Computed values

## O vacancy near the amorphous SiO2/β-Ga2O3(010) interface, 3.1 Å deep in the a-SiO2 layer measured from interface 1, bonded to 2 Si
HSE06 results
remark: one site in one model; this method missed its lab check
isotropic 29Si hyperfine parameter at the most spin-polarized atom in charge state +1: -358.0 MHz